- cubic LaAlO₃ (space group No. 221): r²SCAN (remark: doubtful) directional harmonic mean hole mass ⟨1/m_h*⟩⁻¹ 0.913 m₀
- Sc1 Te3, neutral vacancy on the tellurium sublattice (V_Te) (6-fold site) in a sheet, periodic cell with 32 atoms: mBEEF average DOS within approximately ±0.4 eV of the Fermi level 0.240 states/eV per atom
- Mg3 Pd1 Zn1, (110)-oriented slab, slab thickness of about 9 Å, indexed in the ordered cell, Mg atoms nearest the surface replaced with In: PBEsol average DOS within approximately ±0.2 eV of the Fermi level 0.379 states/eV per atom
- orthorhombic CsMnO₄ (space group No. 62), rhenium on the manganese site (Re_Mn), on 1 of 4 sublattice sites: HSE06 unit cell dimension a 10.17 Å, unit cell dimension b 6.093 Å, c-axis lattice parameter 8.154 Å, average distance from the dopant site to its 4 nearest neighbors 1.719 Å, volume change per atom 3.222 %
- Ca1 Ge2 Ir1 Mn1 (space group No. 119): rVV10 average DOS within approximately ±0.2 eV of the Fermi level 0.345 states/eV per atom, near-E_F spin polarization -5.41 %, maximum local spin moment 2.655 Bohr magnetons
- Fe5 Ga1 (space group No. 12): HSE06 (remark: doubtful: it includes the strain energy of another functional's geometry) formation enthalpy -0.1 eV/atom
- MgLa2Ni3Sb4 (space group P-4m2), neutral Ni vacancy (5-fold site), 30-atom cell, from the pure elements: PBEsol defect formation enthalpy ΔH_f 0.5 eV
- 2Ha-TaSe₂, gadolinium on the tantalum site (Gd_Ta), on 1 of 8 sublattice sites: rVV10 energy of substitution -0.7 eV
- (112̄0) In1 S1 Sb1 Sn1 surface (space group No. 160), film thickness 7.1 Å: r²SCAN E_vac − E_VBM 4.8 eV
- Ba2 Ca1 Sr1 (space group No. 216): r2SCAN+SOC average DOS within approximately ±0.2 eV of the Fermi level 1.375 states/eV per atom
- Pb3 S3 Se1 Sn1 (space group No. 160): HISS+SOC theoretical E_gap 0.3 eV
- (110) Al1 La5 Mg4 surface (space group No. 123), film thickness 10.9 Å: HSE12s theoretical E_gap 0.0 eV